Calculated properties

| crystal | symmetry | method | result | experiment |
|---|---|---|---|---|
| Ga2PdGd | Cmcm, orthorhombic | DFT-PBE | density 8.76 g/cm³; signed distance to the hull of all other phases (positive above) -26 meV atom⁻¹; atomisation energy per atom 3.95 eV atom⁻¹; N(EF) 0.51 per eV per atom | - |
| Mn2Li2OS2 | Cmce, orthorhombic | DFT-r2SCAN | density 3.22 g/cm³; signed distance to the hull of all other phases (positive above) 69 meV atom⁻¹; atomisation energy per atom 4.07 eV atom⁻¹ | - |
| LiBF4 | R-3, rhombohedral | r2SCAN+rVV10 | density 2.59 g/cm³; signed distance to the hull of all other phases (positive above) 65 meV atom⁻¹; atomisation energy per atom 5.05 eV atom⁻¹ | LiBF4 (orthorhombic): density = 1.967 g/cm³ |
| PtRhEr2 | P4/mmm, tetragonal | DFT-r2SCAN | density 13.31 g/cm³; signed distance to the hull of all other phases (positive above) 42 meV atom⁻¹; N(EF) 0.45 per eV per atom | - |
| IrNi | I4_1/amd, tetragonal | DFT-PBE | density 16.40 g/cm³; signed distance to the hull of all other phases (positive above) -37 meV atom⁻¹; atomisation energy per atom 6.08 eV atom⁻¹; N(EF) 1.14 per eV per atom | - |
| Co2O2(SO4)·3H2O | P1 | r2SCAN+rVV10 | density 2.93 g/cm³; signed distance to the hull of all other phases (positive above) 32 meV atom⁻¹; atomisation energy per atom 4.14 eV atom⁻¹ | - |
| BaRh2GeSb | I4mm | DFT-r2SCAN | density 7.64 g/cm³; atomisation energy per atom 4.67 eV atom⁻¹; N(EF) 0.49 per eV per atom | - |
| KScC2O6 | R-3m, rhombohedral | DFT-r2SCAN | density 2.66 g/cm³; atomisation energy per atom 5.97 eV atom⁻¹ | - |
| Tc3Ge3As4 | R-3m, rhombohedral | r2SCAN+rVV10 | density 8.07 g/cm³; signed distance to the hull of all other phases (positive above) 70 meV atom⁻¹; atomisation energy per atom 4.62 eV atom⁻¹; N(EF) 0.34 per eV per atom | - |
| Sn10Ni3As10 | P3m1, trigonal | DFT-r2SCAN | density 6.96 g/cm³; signed distance to the hull of all other phases (positive above) 98 meV atom⁻¹; atomisation energy per atom 3.31 eV atom⁻¹; N(EF) 0.36 per eV per atom | - |
| Re5Hf9 | P6_3/mmc, hexagonal | DFT-r2SCAN | density 15.44 g/cm³; atomisation energy per atom 7.05 eV atom⁻¹; N(EF) 0.976 per eV per atom | - |
| FeCa2O3Br | P4/nmm, tetragonal | r2SCAN+rVV10 | density 4.09 g/cm³; signed distance to the hull of all other phases (positive above) -9 meV atom⁻¹; atomisation energy per atom 5.33 eV atom⁻¹ | - |